r²SCAN-L predicts that Ni2CuIn2 (P3m1) has an E_f of -0.07 eV per atom.